rucklidgeite (PbBi₂Te₄) by LAK => theoretical minimum direct energy gap 0.972 eV
r-BN (R3m), sheet, 1 layer by r2SCAN => CBM depth below vacuum 0.81 eV [observed: BN (cubic, F-43m): electron affinity -0.3 eV]
zirconium nitride fluoride (ZrNF) (#14) by PET-OMAD-S (machine-learned potential) => cell volume per atom 12.5 Å3/atom
MoSi2C3 (Imm2), (010) surface, 9.7 Å film by PBE => electronic density of states near the Fermi level (within about 0.2 eV) 0.355 states/eV per atom
aluminum (Al) (#225), mercury on a lattice site, 1 in every 27 substituted by PBEsol => electronic density of states near the Fermi level (within about 0.4 eV) 0.381 states/eV per atom
HfTa (R-3m), (11-20) surface, 7.6 Å film by PBE => electronic density of states near the Fermi level (within about 0.2 eV) 1.520 states/eV per atom
Hg₃Al₂S₆ (#146), tin substitutional on aluminum (site 1 of 2), 1 in every 6 substituted by HSE06 => theoretical widest band gap in the vicinity of the Fermi level 0.806 eV, theoretical occupied-unoccupied gap 0.698 eV, net magnetic moment of the simulation cell (spin only) 1 μB, maximum atom-resolved spin moment 0.193 μB
TiSi₅C₆ (#156), neutral missing carbon atom (site 1 of 6), vs. pure elements, 48 atoms/cell by PBEsol => ΔEf 2.15 eV
ZrSnGeSi₃N₈ (#160) by PET-MAD-S 1.6 (machine-learned potential) => shear modulus (VRH average) 139.4 GPa, aggregate Young's modulus Y (VRH) 348.3 GPa, second-order elastic constant C11 442.6 GPa, second-order elastic constant C12 143.3 GPa, second-order elastic constant C13 112.4 GPa, second-order elastic constant C33 465.2 GPa
In₃Se₂S (#8) by r2SCAN+D3(BJ) => unit-cell parameter a 20.63 Å, b-axis length 3.973 Å, c-axis length 8.655 Å, calculated density 5.190 g/cm^3, avg. NN distance rNN 2.593 Å, lattice parameter β (conventional cell) 105.4 °
Hf₅S₆Se₄ (#156), zirconium substitutional on hafnium (site 4 of 5), 1 in every 15 substituted by PET-OMat-S+D3(BJ) (machine-learned potential) => substitutional energy 0.09 eV
rock-salt LaAs (Fm-3m), neutral O interstitial, 32-atom cell by r2SCAN => electronic density of states near the Fermi level (within about 0.4 eV) 0.067 states/eV per atom
Ge₃SiO₈ (#65), nitrogen substitutional on oxygen (site 3 of 3), 1 in every 16 substituted by r2SCAN => net magnetic moment of the simulation cell (spin only) 1 μB
W₃MoS₈ (#44) by PBE+D3(BJ) => unit-cell parameter a 3.153 Å, b-axis length 24.23 Å, c-axis length 5.461 Å
β-Si3N4 (P63/m), (0001) surface, 5.9 Å film by PBEsol => CBM depth below vacuum 4.04 eV [observed: Si3N4 (amorphous): electron affinity 2.1 eV]
Sr4Hf2ZrSnO12 (P2/m) by MACE-MPA-0 (machine-learned potential) => max. Γ phonon freq. (computed cell) 762.5 cm^-1, alloy formation enthalpy from the Pmna parent compounds Sr₂HfZrO₆ and Sr₂HfSnO₆ -3.814 meV atom⁻¹
wolframite InTaO4 (P2/c), neutral Ta-on-In antisite, 24-atom cell, from the pure elements by r2SCAN (remark: doubtful: it includes the strain energy of another functional's geometry) => ΔEf -0.13 eV
CuAl₅ (#65), neutral missing aluminum atom (site 3 of 3), supercell of 36 atoms by PBEsol => average outward movement of the atoms coordinating the defect site -0.049 Å, greatest distance moved by any host atom 0.209 Å
MgZn₃O₄ (#156) by PBE => cell volume per atom 12.3 Å3/atom
B1 calcium selenide, (001) slab, 11.8 Å thick by PBE (remark: doubtful: it includes the strain energy of another functional's geometry) => surface energy per unit area 0.36 J m⁻²
CoPdSi₂ (#4), (100) slab, 4.6 Å thick by r2SCAN (remark: doubtful: it includes the strain energy of another functional's geometry) => surface energy per unit area 1.05 J m⁻²
Nb2CN (R-3m) by PBEsol => E_f -0.96 eV/atom
SnSTe (#156), two-dimensional structure, number of layers: 2 by r2SCAN+D3(BJ) => work function 5.02 eV
ZnS (I-4m2), neutral S vacancy, under -1.2% of biaxial strain in the (001) plane, 32-atom cell, S-rich by PBE => ΔEf 3.60 eV
In₆TeSSe₄ (#8) by r2SCAN+D4 => hole effective mass (harmonic mean over directions) 0.216 m0
Mg₃Zn₄CdS₈ (#6) by PET-OMAD-S+D3(BJ) (machine-learned potential) => cell volume per atom 20.5 Å3/atom
CuInTe2 (I-42d), (110) surface, 4.4 Å film by LDA => CBM depth below vacuum 3.99 eV
C15 ZrNi₂, neutral nickel on the zirconium site, supercell of 24 atoms by PBEsol => electronic density of states near the Fermi level (within about 0.4 eV) 0.929 states/eV per atom
bismuth oxytelluride (Bi₂O₂Te), thin film exposing the (101) face, ~8 Å thick, indexed on the ordered crystal's axes, outermost Bi replaced by La by PBEsol => theoretical energy band gap 1.21 eV
GaAlNP (#156), (11-20) slab, 3.5 Å thick by PBEsol => E_vac − E_VBM 5.59 eV
Si₃GeSn₂ (#44) by GFN1-xTB (tight binding) => cell volume per atom 25.5 Å3/atom
YScPt₂Bi₂ (#115), tin substitutional on bismuth (site 2 of 2), 1 in every 8 substituted by r2SCAN => unit-cell parameter a 4.655 Å, c-axis length 6.597 Å, avg. dopant–NN distance (4 neighbors) 2.750 Å, volumetric strain based on volume per atom -0.483 %